DFT results

titanium aluminide in P4/mmm, freestanding (111) thin film (t = 1.16 nm), 5 atomic layers thick, indices refer to the four-atom unit cell by r2SCAN (remark: magnetic here, unlike the bulk, perhaps spuriously) => N(EF) 0.481 states/(eV atom)